Computed values

Task: estimate the PET-MAD-S 1.6 (machine-learned potential) result for Al4BAs4Sb (R3m).
Answer: elastic constant C44 37.38 GPa, Poisson's ratio (Hill average) 0.261, Vickers hardness (empirical estimate) 5.980 GPa, longitudinal speed of sound in a polycrystal 5.521 km/s, transverse speed of sound in a polycrystal 3.138 km/s and elastic Debye temperature 369.0 K

Task: estimate the DFT-PBEsol result for Li<sub>9</sub>NO<sub>3</sub> (Pm-3m).
Answer: elastic constant C44 64.51 GPa, median energy of the optical transitions 7.548 eV, Poisson's ratio (Hill average) 0.161, longitudinal speed of sound in a polycrystal 9.072 km/s, transverse speed of sound in a polycrystal 5.767 km/s and elastic Debye temperature 936.7 K